First-principles data

Task: estimate the r2SCAN+rVV10 result for NaAg₂SbS₄ (No. 154).
Answer: density 4.13 g/cm^3, decomposition energy ΔEd (compound minus competing phases) 67 meV per atom and atomization energy per atom 3.20 eV per atom

Q: What does r2SCAN give for Ag₂InGaSe₄ (No. 82)?
A: The density is 5.62 g/cm^3, the decomposition energy ΔEd (compound minus competing phases) is 1 meV per atom and the atomization energy per atom is 3.17 eV per atom.

Task: estimate the r2SCAN result for Ag2CuTaTe4 (P-42m).
Answer: density 6.52 g/cm^3, decomposition energy ΔEd (compound minus competing phases) -3 meV per atom and atomization energy per atom 3.63 eV per atom

Task: estimate the r2SCAN+rVV10 result for MnPt2Se6 (P-31m).
Answer: density 8.03 g/cm^3, decomposition energy ΔEd (compound minus competing phases) 23 meV per atom, atomization energy per atom 4.05 eV per atom and total DOS at the Fermi energy 0.18 per eV per atom

Task: estimate the r2SCAN result for La₅Si₄ (No. 92).
Answer: density 5.25 g/cm^3, decomposition energy ΔEd (compound minus competing phases) 6 meV per atom, atomization energy per atom 5.03 eV per atom and total DOS at the Fermi energy 0.71 per eV per atom
Experimentally, La5Si4 (P41212) has a density of 5.372 g/cm³ (X-ray).

Task: estimate the r2SCAN+rVV10 result for Na₃Mg₄Sn₄ (No. 71).
Answer: density 3.64 g/cm^3, decomposition energy ΔEd (compound minus competing phases) 49 meV per atom, atomization energy per atom 2.45 eV per atom and total DOS at the Fermi energy 0.41 per eV per atom

Q: What does r2SCAN+rVV10 give for CaZn₂Al₂ (No. 139)?
A: The density is 3.97 g/cm^3, the decomposition energy ΔEd (compound minus competing phases) is -34 meV per atom, the atomization energy per atom is 2.94 eV per atom and the total DOS at the Fermi energy is 0.34 per eV per atom.

Q: What does r2SCAN give for Pd₆PtCu (No. 225)?
A: The density is 12.77 g/cm^3 and the atomization energy per atom is 4.32 eV per atom.

Task: estimate the r2SCAN+rVV10 result for MnAl₂Si (No. 194).
Answer: density 4.19 g/cm^3, decomposition energy ΔEd (compound minus competing phases) 60 meV per atom, atomization energy per atom 4.14 eV per atom and total DOS at the Fermi energy 0.31 per eV per atom

Task: estimate the r2SCAN result for Nb₃N₂ (No. 12).
Answer: density 8.21 g/cm^3, decomposition energy ΔEd (compound minus competing phases) 148 meV per atom, atomization energy per atom 6.79 eV per atom and total DOS at the Fermi energy 0.48 per eV per atom

Task: estimate the rev-vdW-DF2 result for chalcopyrite-type CuPN₂.
Answer: density 5.26 g/cm^3 and decomposition energy ΔEd (compound minus competing phases) -14 meV per atom

Task: estimate the r2SCAN+rVV10 result for HgIn₄Te₂Se (No. 8).
Answer: density 6.14 g/cm^3, decomposition energy ΔEd (compound minus competing phases) 118 meV per atom and atomization energy per atom 2.65 eV per atom

Task: estimate the r2SCAN result for Ti₂GeSi (No. 11).
Answer: density 5.32 g/cm^3, decomposition energy ΔEd (compound minus competing phases) 15 meV per atom, atomization energy per atom 5.19 eV per atom and total DOS at the Fermi energy 0.24 per eV per atom

Task: estimate the r2SCAN result for Pr7InNb8O32 (C2).
Answer: density 6.09 g/cm^3 and decomposition energy ΔEd (compound minus competing phases) 18 meV per atom

Q: What does r2SCAN give for Sm₈IrPd₇Sb₁₆ (No. 119)?
A: The density is 8.78 g/cm^3, the decomposition energy ΔEd (compound minus competing phases) is 77 meV per atom and the total DOS at the Fermi energy is 0.57 per eV per atom.

Q: What does r2SCAN give for Mg₁₆B₁₄₄AsN₁₅ (No. 160) (non-spin-polarized)?
A: The density is 2.64 g/cm^3 and the atomization energy per atom is 6.05 eV per atom.